Simulation summary

Cu7 La1 O12 (Im-3, no. 204), neutral V_O defect, 40-atom supercell
functional: SOGGA11
density of states within about 0.4 eV of the Fermi energy: 0.486 states/eV per atom

Cu2 Ge1 Te3 (Cc, no. 9), Bi_Ge defect, substituted fraction x = 1/6
functional: r²SCAN
a-axis lattice constant: 7.354 Å
lattice constant b: 12.71 Å
lattice constant c: 7.456 Å
average nearest-neighbor distance at the 4-coordinate dopant site: 2.983 Å
ΔV/V (per-atom volumes): 1.987 %

Mn3 Si2 (R-3m, no. 166)
functional: DFT-LDA
remark: doubtful: it includes the strain energy of another functional's geometry
E_form: -0.11 eV per atom

Mn4 O8 Sn1 (C2/m, no. 12), neutral V_Mn defect (4-fold site), 26-atom supercell
functional: r²SCAN
remark: not the ground state
total spin magnetic moment of the cell: 25 μB
largest local magnetic moment (spin contribution): 3.717 μB